AlN(0001) with every outermost Al atom capped, 75% by NH2 and 25% by NH3, butanethiol adsorbed, 1.00 nm² cell by transition-state theory on rev-vdW-DF2//r2SCAN+rVV10 (remark: not checked against measurements; the polar slab has an unscreened field) => log10 of the rate constant of molecular desorption in s⁻¹ (150 °C) 12.6
amorphous oxide with a metal composition of In:Ga:Zn = 1:1:2, O atom (bonded to 1 In, 1 Ga and 1 Zn at 1.91 to 2.17 Å), defect-free, quenched sample 4 by LAK on r2SCAN geometries (remark: such values missed their lab check; a learned potential made the glass; the sign means little, as η is near 1) => quadrupole coupling C_Q of ¹⁷O -2.09 MHz
added magnesium atom in densified amorphous SiO2, charge +2, mean over cells by r²SCAN (remark: the glass is a bond-switching model) => Bader charge of Mg (at the start of migration) 1.79 e, net spin moment (at the start of migration) 0 μB, distance from Mg to its nearest atom (at the start of migration) 2.01 Å, strain energy of the glass (at the start of migration) 1.88 eV
gas-phase reaction [SbF3]2 → 2 SbF3 by PBE0-D3(BJ) (remark: not checked against measurements; the dimer is a loose pair) => dissociation enthalpy at 298 K 40.4 kJ/mol, reaction entropy at 298 K and 1 bar 146 J/(mol K)
H-atom loss on electron ionization of gaseous MnH(CO)5 (products: Mn(CO)5⁺ + H + 2 e⁻) by PBE0-D3(BJ)//ωB97X-D3(BJ) (remark: not checked against measurements) => thermochemical threshold energy at 0 K 10.25 eV
hydrolysis of the Si–O bond in the SiO2 cluster model SiF3-OSi(OH)3 by H2O in aqueous solution, 3 further explicit waters, in pure water, associative path by ωB97M-V/SMD//B3LYP-D4 (remark: this method missed its lab check) => gas-phase electronic part of the Gibbs energy barrier at 25 °C 46.8 kJ/mol, continuum solvation part of the Gibbs energy barrier at 25 °C -79.4 kJ/mol, zero-point part of the Gibbs energy barrier at 25 °C 6.0 kJ/mol, thermal enthalpy part of the Gibbs energy barrier at 25 °C -6.1 kJ/mol, entropic (-TΔS) part of the Gibbs energy barrier at 25 °C 59.9 kJ/mol
Cu (111), bare, 1,2,4-triazole adsorbed, 0.88 nm² cell, gas at 10 Pa by transition-state theory on r2SCAN+rVV10 => log10 of the equilibrium fractional coverage by the intact molecule, ignoring reactions (250 °C) -3.8
perovskite CaTiO3 with 4 La for Ca and 4 Ga for Ti in 8 formula units, one quasi-random cell, stress-free by HSE06 on r2SCAN+rVV10 geometries (remark: not checked against measurements; the perovskite cell's tilts and polarity may come from its cation order) => energy relative to 0.5 perovskite CaTiO3 + 0.5 perovskite LaGaO3 21.8 meV per formula unit
an adlayer of atomic P on Mo(110), 1.12 nm² cell by rev-vdW-DF2 => work function (14.3 per nm²) 5.19 eV, mean Bader charge per adsorbate (14.3 per nm²) -0.33 e, work function (15.2 per nm²) 4.95 eV, mean Bader charge per adsorbate (15.2 per nm²) -0.30 e
TaSi2 (tantalum disilicide) (space group P6_222), interstitial silicon (Si_i), in an open site, not as a dumbbell, lowest such form found by r²SCAN => relaxation volume (162-site supercell) 17.8 Å³
tantalum-doped 2H-WSe2 (P63/mmc) at a doping concentration of 2.0×10²¹ cm⁻³ (12.5% of W sites), bulk layered crystal, periodic array of neutral dopants, at the undoped r2SCAN+rVV10 lattice, no spin-orbit coupling by LAK on r2SCAN+rVV10 geometries (remark: not checked against measurements) => magnetic moment per dopant 0.25 μB, magnetic moment on Ta 0.03 μB, magnetic moment on Ta's neighbors 0.01 μB
amorphous In-Zn oxide (In:Zn = 1:1), Zn atom (bonded to 4 O at 1.95 to 2.12 Å), defect-free, quenched sample 1 by LAK on r2SCAN geometries (remark: such values missed their lab check; a learned potential made the glass; the sign means little, as η is near 1) => quadrupole coupling C_Q of ⁶⁷Zn 19.8 MHz
gas-phase dissociative ionization e⁻ + iPrCpH → C5H5 (SMILES [C]1=CC=CC1) + iPr⁺ + 2 e⁻, parent molecule: 1-isopropylcyclopentadiene by r2SCAN-D4//ωB97X-D3(BJ) => thermochemical threshold energy at 0 K 11.47 eV
HfO2 (space group Pca21), interstitial In, in the lowest form on its migration path by GGA-PBEsol (remark: a rival form or path lies close; not checked against measurements) => lowest principal value of the elastic dipole (positive if it expands the crystal) (charge +1, Fermi level at the valence band top) 18.4 eV, middle principal value of the elastic dipole (positive if it expands the crystal) (charge +1, Fermi level at the valence band top) 28.4 eV, highest principal value of the elastic dipole (positive if it expands the crystal) (charge +1, Fermi level at the valence band top) 32.6 eV
an adlayer of OH on Ni-terminated δ-Ni2Si(100) (axes b < a < c), 1.05 nm² cell by r2SCAN+rVV10//rev-vdW-DF2 (remark: not checked against measurements; the surface itself rearranges; at best metastable in rev-vdW-DF2) => mean formation energy per adsorbate (12.4 per nm², against H2O(g) and H2(g)) -0.44 eV
amorphous Si2N2O slab bearing NH2 (1.7 nm⁻²), OH (3.4 nm⁻²) and NH (3.4 nm⁻²), reaction N-H* + BCl3 → N-BCl2* + HCl, 1.18 nm² cell, gas at 10 Pa by transition-state theory on optB88-vdW//r2SCAN+rVV10 (remark: not checked against measurements; its edge-sharing tetrahedra may be unusually reactive; one patch of a glass that a learned potential made; the adsorbed by-product has given its proton to another atom; the slab has a lower form; with estimated vibrations) => Arrhenius activation energy of desorption of the gaseous product (250 °C) 0.53 eV, log10 of the rate constant of desorption of the gaseous product in s⁻¹ (250 °C) 10.9
regular C-C bond with added H near the interface of SiO2 on the polar faces of 4H-SiC (model 4), 1.1 Å into the 4H-SiC from interface 1, the Si face, (0001), of 4H-SiC against SiO2 by HSE (remark: one site in one model; the passivant doesn't stay bonded at the defect; the defect moves or rebonds away from this site; not checked against measurements) => binding energy (positive if bound) relative to a free H atom (charge 0 before and after) 1.43 eV
α-aluminium oxide (space group R-3c), chlorine on the oxygen site (ClO), charge +1, atom: Al with 5 O at 1.77 to 2.05 Å and 1 Cl at 2.26 Å, 2.3 Å from the defect by PBEsol ΔSCF on r2SCAN geometries (remark: such values missed their lab check, which had only other elements) => core-level Al 2p binding-energy shift (relative to the perfect crystal) 0.63 eV
the reaction AlClI3* → AlClI2* + I* on Al-terminated γ-TiAl(110) by RPBE//rev-vdW-DF2 (remark: this method puts whole depositions too far uphill; a bond is so stretched that an adsorbate may be little more than its pieces) => reaction energy (each species adsorbed separately) -1.17 eV
amorphous Al2O3 with an amorphous ZrO2 overlayer, O atom (bonded to 2 Al at 1.75 to 2.05 Å and 1 Zr at 2.00 Å; 2.5 Å from the defect's centre; 0.5 Å into the amorphous Al2O3 from the interface) at an O vacancy (charge 0; 0.6 Å into the amorphous ZrO2 from the interface) in a stack by r2SCAN ΔSCF on HSE06 geometries (remark: atoms' shifts narrowly missed their lab check; one small model of the interface; includes this model's interface dipole) => core-level O 1s binding-energy shift (relative to the mean line inside the amorphous ZrO2 without the defect) 0.91 eV
non-crystalline Si3N4 functionalized with NH2 at 4.3 groups/nm² and NH at 4.3 groups/nm², N atom (bonded to 2 C and Hf; one of 3 alike) of intact adsorbed Hf(NMe2)4, coverage 0.86 per nm² by r2SCAN+rVV10 (remark: one small patch, and a learned potential made the glass; the surface is metastable, as it has a lower form; a bond of the surface opens) => bond length N-C 1.45 Å, bond length N-Hf 2.04 Å, height above the adsorbate-free surface's top heavy atom 1.9 Å
m-HfO2(001) on a-SiO2, Si atom (bonded to 4 O at 1.58 to 1.81 Å; 2.2 Å from the defect's centre; 4.0 Å into the amorphous SiO2 from the interface) at an O vacancy (charge +2; 3.5 Å into the amorphous SiO2 from the interface) in a stack by HSE06 ΔSCF (remark: atoms' shifts narrowly missed their lab check; one small model of the interface; includes a wider rearrangement of the stack; atoms move off their sites; the frozen core made Si's shifts 12% too large in test molecules; not converged with the cell's size) => core-level Si 2p binding-energy shift (relative to the mean line inside the amorphous SiO2 without the defect) 1.61 eV
MgO with the sodium chloride structure, (111) film clamped to the lattice of VN, space group R-3m by r2SCAN+rVV10 (remark: not checked against measurements) => mean bond length of Mg 2.068 Å, shortest bond of Mg 2.068 Å, effective coordination number of Mg 6, largest displacement of Mg from its ideal site 0.00 Å, largest displacement of O from its ideal site 0.00 Å
wurtzite BeO with Mg on 8.33% of the cation sites, stress-free, one quasi-random Be44Mg4O48 cell, single domain by GGA-PBEsol (remark: not checked against measurements) => elastic constant C11 387 GPa, elastic constant C12 128 GPa, elastic constant C13 104 GPa, elastic constant C33 395 GPa, elastic constant C44 123 GPa
reaction HI* + Cl* → HCl* + I* on Ru(0001) precovered with 7.9 Cl per nm², 1.02 nm² cell by harmonic transition-state theory on RPBE//rev-vdW-DF2 (remark: the barrier may be too high, as the path starts above the reactants' lowest state) => log10 of the backward rate constant in s⁻¹ (300 °C, per site at unit coverages) -6.6
Si30B8O72 model of borosilicate glass with four B for every 15 Si, reaction B-O + H2O → B-OH + H-O of one molecule with one B-O bond, at one 1.36 Å bond picked as typical, with the attacked B bonded to 3 O, and the leaving O to 1 B and 1 Si at an angle of 125° to the bond by PBE0-D3(BJ) on r2SCAN+rVV10 geometries (remark: barely checked against measurements; the glass is a bond-switching model; probably about 0.2 eV too low, to judge by coupled cluster on molecules) => transition-state energy (relative to the free gas and the empty glass) 0.72 eV, activation barrier (from the molecule's lowest state beside the bond) 1.09 eV
pair of neutral B and Xe atoms in vacuum, lowest electronic state found by scalar-relativistic r2SCAN => highest occupied orbital energy (1 Å apart) -3.62 eV, highest occupied orbital energy (1.1 Å apart) -3.57 eV, highest occupied orbital energy (1.2 Å apart) -3.58 eV, highest occupied orbital energy (1.3 Å apart) -3.63 eV, highest occupied orbital energy (1.4 Å apart) -3.69 eV, highest occupied orbital energy (1.5 Å apart) -3.75 eV
dried amorphous SiO2, with strained, exposed Si and 1.4 free OH per nm², C atom (in C9H24N3Zr; bonded to 3 H and N; C-N 1.45 Å) of reacted Zr(NEtMe)4 (split into C9H24N3Zr (on O and Si) and C3H8N (on Si)), coverage 0.69 per nm² by r2SCAN+rVV10 (remark: one small patch, and a learned potential made the glass; the surface is metastable, as it has a lower form; other products may be lower) => shortest bond length C-H 1.09 Å, longest bond length C-H 1.10 Å, height above the adsorbate-free surface's top heavy atom 0.9 Å
InGaZnO4 in a low-density amorphous state at 4.75 g/cm³, Ga atom (bonded to 4 O; 3.82 Å from the defect) at interstitial H (charge +1; as a hydroxyl; nearest metals Zn at 2.3 Å, Zn at 2.4 Å, In at 2.6 Å, Zn at 2.7 Å and Ga at 2.9 Å) by r²SCAN (remark: such values missed their lab check; a learned potential made the glass) => quadrupole coupling C_Q of ⁷¹Ga 17.9 MHz, field-gradient asymmetry η 0.75
HfZrO4 (HZO) (space group P2_1), yttrium on the zirconium site (YZr), an ordered alloy by r²SCAN => unpaired electrons (charge +1) 0.0, unpaired electrons (charge 0) 1, unpaired electrons (charge -1) 0.0
CH3C(CH)NCCHN(ads) on CoAl(110) with Al/Co termination by rev-vdW-DF2 => net Bader charge on the adsorbate -2.79 e, work function change on adsorption (one adsorbate per 0.91 nm²) -0.77 eV, highest harmonic wavenumber of the adsorbate 3033 cm-1
hcp cobalt, diffusion of cobalt-site magnesium via cobalt vacancies, path: the lowest for long-range travel by GGA-PBEsol (remark: a rival form or path lies close; the same calculation in RPBE missed its lab check) => lowest principal value of the saddle's elastic dipole less the ground state's orientation average (positive if it expands the crystal) -3.3 eV, middle principal value of the saddle's elastic dipole less the ground state's orientation average (positive if it expands the crystal) 3.5 eV, highest principal value of the saddle's elastic dipole less the ground state's orientation average (positive if it expands the crystal) 5.9 eV